{"formula": "C20H12I2N4O4", "sg": "Cc", "xc": "mTASK", "calculated lowest direct band-gap energy E_dir [eV]": 1.671}
{"formula": "Ge2 O6 Sn1", "sg": "P-31m, #162", "xc": "RS-DDH", "calculated lowest direct band-gap energy E_dir [eV]": 3.900}
{"formula": "hexagonal tungsten trioxide", "sg": "P6/mmm, #191", "case": "+2.25% shear strain between [1-100] and [0001]", "xc": "HSE06", "calculated lowest direct band-gap energy E_dir [eV]": 2.503, "energy relative to the unstrained structure [meV/atom]": 1.586, "shear stress τ [GPa]": 1.510, "measured": "unstrained WO3 (P21/c): smallest direct gap = 3.5 eV (direct optical gap, photoelectrochemical)"}
{"formula": "beryllium mercury sulfide (BeHg3S4)", "sg": "P-43m, #215", "case": "+2.4% biaxial strain in the (001) plane", "xc": "AM05", "calculated lowest direct band-gap energy E_dir [eV]": 0.484}